Simulation summary

r2SCAN meta-GGA run on TlPb(CO3)F (P-6m2) finished: calculated electronic band gap = 3.03 eV
r2SCAN+rVV10 run on vacancy-ordered double perovskite K2HfCl6 finished: total magnetic moment per atom = 0.00 μ_B/atom
r2SCAN meta-GGA run on KAgO2 (Cmcm) finished: total magnetic moment per atom = 0.00 μ_B/atom
r2SCAN+D4 run on BiCdAsBr2 (P3m1) finished: electron effective mass for density of states calculations = 0.12 m₀, smallest splitting between the lowest and next conduction bands near the conduction band minimum = 1.20 eV, smallest principal value of the conduction-band effective mass tensor = 0.11 m₀, electron effective mass in the heaviest direction = 0.17 m₀, energy separation to the next conduction band at the CBM = 1.33 eV, hole density-of-states effective mass = 3.07 m₀
r2SCAN meta-GGA run on Th3Si(P2O7)4 (P1) finished: ε(0) = 7.7
r2SCAN meta-GGA run on CsTaB2O6 (Cm) finished: high-frequency dielectric constant ε∞ = 3.23, wavenumber of the softest optical phonon = 53 cm^-1, highest phonon frequency at Γ with the non-analytical term correction = 1502 cm^-1, largest principal refractive index = 1.81, maximum principal value of the tantalum Born effective charge tensor = 8.99 e
r2SCAN meta-GGA run on LiScBe2Ge2 (P63/mmc) finished: total magnetic moment per atom = 0.00 μ_B/atom
r2SCAN+rVV10 run on Ba3Hg2O5 (P-3m1) finished: total magnetic moment per atom = 0.00 μ_B/atom